| formula | symmetry | case | functional | remark | result |
|---|---|---|---|---|---|
| Cd2HgZnS4 | R3m | - | LAK | doubtful: it includes the strain energy of another functional's geometry | energy of formation -0.73 eV/atom |
| Ta2MoN3 | R32 | - | LDA | doubtful: it includes the strain energy of another functional's geometry | energy of formation -1.33 eV/atom |
| Cs3NbO2S2 | Imm2 | - | GGA-PBEsol | - | lowest optical phonon at the zone centre (negative if imaginary) 41.73 cm⁻¹; mean electronic relative permittivity 3.054; long-wavelength refractive index (mean over directions) 1.748 |
| B5P3AsSb | R3m | +1.8% shear strain between [1-100] and [0001] | GGA-PBEsol | without LO-TO splitting | top optical phonon 803 cm-1 |
| Cd5HgSe6 | P3m1 | - | r²SCAN | - | density 5.902 g/cm³; mean distance to the nearest neighbour 2.658 Å; lattice constant a 4.346 Å; lattice constant c 21.26 Å; mean distance from the Se site to its 4 nearest neighbours 2.660 Å |
| ScAgS2 | C2 | - | r2SCANh | - | calculated smallest direct gap 2.712 eV |
| Li4Mg2Cd2Bi3Sb | Fmm2 | - | GGA-PBEsol | - | transverse speed of sound in a polycrystal 1.917 km/s; elastic Debye temperature 215.6 K |
| GaAl6BN8 | P-4m2 | +1% biaxial strain in the (001) plane | HSE06 | - | calculated band gap 4.36 eV |
| copper(III) fluoride | C2/m | -2.4% biaxial strain in the (001) plane, other dimensions held | r2SCAN+D3(BJ) | - | lowest optical phonon at the zone centre (negative if imaginary) 169.0 cm⁻¹ |
| CdLa2PbO6 | R3 | - | GGA-PBEsol | - | mean electron mass 0.61 m_e |
| Ag2Cu3Al2 | C2/m | -3% uniaxial strain along [001], other dimensions held | HSE06 | - | density of states within about 0.2 eV of the Fermi level 0.232 states/eV per atom; energy relative to the unstrained cell 7.227 meV/atom; uniaxial stress, positive in tension -5.700 GPa |
| CaCdAsH | P6_3mc | +1.5% uniaxial strain along [11-20] | GGA-PBEsol | - | volume 19.7 Å³/atom |